crystal & symmetry & system & theory & remark & result \\
\hline
delafossite PdCoO2 & - & Cd(Co) defect, substitution level 1/7 & DFT (PBEsol) & doubtful & DOS near E_F (about ±0.4 eV) 0.608 states/eV per atom \\
MgPb2SSe2 & P3m1 & - & hybrid DFT (HSE06) & - & effective mass of electrons 0.26 m_e \\
WH & P-3m1 & Ta(W) defect, substitution level 1/18 & DFT (r2SCAN) & - & DOS near E_F (about ±0.4 eV) 0.372 states/eV per atom \\
Mg4Pt4ZnIn3 & P-43m & - & PBEsol+SOC & doubtful: it includes the strain energy of another functional's geometry & formation energy referenced to the F-43m phases of MgPtIn and MgPtZn 11.62 meV/atom \\